{"formula": "W interstitial in carbon-doped oxide (SiCOH) with CH3:Si = 2:3", "case": "q = +1, ensemble mean over amorphous models, lowest-energy site in each", "xc": "DFT (r2SCAN)", "remark": "this method missed its lab check; the glass is a bond-switching model", "nearest-neighbor distance of W [angstrom]": 1.68}
{"formula": "interstitial W solute atom in amorphous Si:H with c_H = 10 at.%", "case": "q = +2, ensemble mean over amorphous models, lowest-energy site in each", "xc": "DFT (r2SCAN)", "remark": "this method missed its lab check; a learned potential made the glass; charge or spin leaves the guest in some cells; an electronic state is unsure", "nearest-neighbor distance of W [angstrom]": 2.21}